Calculations on HfNbC2 (10-10) (R-3m, no. 166) (3.7 Å film) with DFT-PBE (remark: doubtful: it includes the strain energy of another functional's geometry) yield a surface energy of 2.83 J/m2. With DFT-PBEsol, we obtain for GeSi2N4 (010) (P2_1/m, no. 11) (5.9 Å film) a surface energy of 2.50 J/m2. Calculations on ordered Ga0.5Al0.5As (100) (Pmn2_1, no. 31) (8.1 Å film) with PET-MAD-S 1.6 (machine-learned potential) yield a surface energy of 0.76 J/m2. Calculations on monoclinic CuF2 (010) (7.0 Å film) with DFT-PBEsol yield a surface energy of 0.51 J/m2. Calculations on Ti3Pt3Ge2Si (11-20) (P3m1, no. 156) (6.3 Å film) with PET-OMat-S (machine-learned potential) yield a surface energy of 1.86 J/m2. Calculations on t-ZrO2 (100) (7.2 Å film) with LAK (remark: doubtful: it includes the strain energy of another functional's geometry) yield a surface energy of 1.23 J/m2. Measurements on ZrO2 (tetragonal, P42/nmc) find a mean surface energy of 0.9 J/m² (nanostructure, surface enthalpy, nanocrystalline samples, area from XRD crystallite size, oxide melt solution calorimetry). Calculations on K4OI2 (100) (I4/mmm, no. 139) (5.4 Å film) with PBE+D3(BJ) (remark: doubtful: it includes the strain energy of another functional's geometry) yield a surface energy of 0.29 J/m2. With DFT-PBE, we obtain for La2AuZn (110) (P4/mmm, no. 123) (5.4 Å film) a surface energy of 0.80 J/m2. With DFT-PBEsol, we obtain for C54 TiSi2 (001) (Fddd, no. 70) (6.4 Å film) (remark: doubtful: it includes the strain energy of another functional's geometry) a surface energy of 2.25 J/m2. With rigid-ion Morse (force field), we obtain for MgZn2O3 (11-20) (P3m1, no. 156) (4.9 Å film) a surface energy of 1.29 J/m2. Calculations on Mg2Zn (001) (C2/c, no. 15) (5.0 Å film) with DFT (LDA) (remark: doubtful: it includes the strain energy of another functional's geometry) yield a surface energy of 0.68 J/m2. Calculations on the (10-10) surface of hcp Cd (P63/mmc) (12.7 Å film) with CHGNet 0.3.0 (machine-learned potential) yield a surface energy of 0.20 J/m2. Measurements on Cd (phase not stated) find a mean surface energy of 0.675 J/m² (563 to 573 K).